Within DFT-HSE06, ordered Mg0.5Hg0.5Br (R-3m, No. 166) is found to have a computed band gap E_g of 2.60 eV.
pyrochlore O7V2Y2 was studied in r2SCAN+U, where its G equals 97.2 GPa, its E-modulus equals 253 GPa, its Poisson coefficient equals 0.30, its crystallographic density D_x equals 5.20 g/cm³, its bulk modulus (K) equals 211 GPa and its universal anisotropy equals 0.12.
InF3 (R-3c) was studied in DFT-r2SCAN, where its electron effective mass m* equals 0.51 m_e.
Eu3N4Nb (Fmm2, No. 42) was studied in DFT-r2SCAN, where its volume equals 15.7 Å³/atom.